{"compound": "a-InGaZnO4 obtained at a quenching rate of 3 K ps⁻¹", "system": "O atom (bonded to 3 Ga and 1 Zn; 2.46 Å from the defect) at an O vacancy holding one H (charge -1; as H on metal; the missing O was bonded to 1 Ga and 3 Zn; nearest metals Zn at 2.0 Å, Ga at 2.0 Å, In at 2.1 Å, Zn at 2.8 Å and Ga at 2.9 Å)", "method": "r²SCAN", "remark": "not checked against measurements; a learned potential made the glass; metals trap two of the electrons, and in HSE06 such forms are almost never as stable as charge +1; without the cell's charged background, about 0.2 eV higher per unit of positive charge; with the core hole its sign may differ", "initial-state O 1s core-level binding energy shift relative to the O average in the defect-free film [eV]": 0.06, "initial-state O 1s core-level binding energy shift relative to the same atom in the defect-free structure [eV]": -0.50}